DFT results

[r²SCAN+rVV10] B4NP2Sb (#156) (remark: doubtful: it includes the strain energy of another functional's geometry): formation energy = 0.11 eV/atom
[PBEsol+D3(BJ)] Li2HPSe4 (P1) (remark: doubtful: it includes the strain energy of another functional's geometry): formation energy = -0.44 eV/atom
[LDA] MgB2GeO6 (#148): formation energy = -2.63 eV/atom
[HSE06] CrIr2Sn (#225) (remark: doubtful: it includes the strain energy of another functional's geometry): formation energy = -0.22 eV/atom
[optPBE-vdW] Cd2PbO4 (#55): formation energy = -1.16 eV/atom
[HSE06] Fe6CoPtNi4 (#38) (remark: doubtful: it includes the strain energy of another functional's geometry): formation energy = -0.18 eV/atom
[r²SCAN+D3(BJ)] TiAsS4 (P2/m): formation energy = -0.80 eV/atom
[PBEsol] Cs2NbBr4I2 (#139): formation energy = -1.39 eV/atom